DFT results

N_i at the asymmetric 70° GB (10 $\bar{6}$ $\bar{4}$ 1)/(8 $\bar{6}$ $\bar{2}$ $\bar{9}$), hcp Ru, position 3 in the MLIP stability order of 130 sites (most stable = 1), coverage of 0.99 solute atoms per nm² / RPBE (remark: not checked against measurements) / E$_{seg}$ relative to the most stable site in bulk Ru (negative if bound) -1.87 eV